Calculated properties

Task: estimate the ωB97M-V/SMD//B3LYP-D4 result for the first transition state in the aqueous cleavage of the Al-O bond of Al(OH)2(H2O)-OAl(OH)2(H2O) (a cluster model of Al2O3) by HCl (3 further explicit waters, etchant at 1 mol/L, its parts already together, a path on which the metal first binds the new group; at this point: Al-Cl forms and H transfer).
Answer: bond order (Wiberg) of the Al–O linkage to the departing fragment 0.44, net atomic charge of the aluminum centre from intrinsic atomic orbitals 1.42 e, q_IAO(leaving O) -0.89 e and WBI of the forming Al–Cl bond 0.40